hexagonal AlCdLa3S7 (P63), neutral sulfur self-interstitial, 24 atoms per supercell, pure elements as reference; PBEsol; defect formation energy: 1.17 eV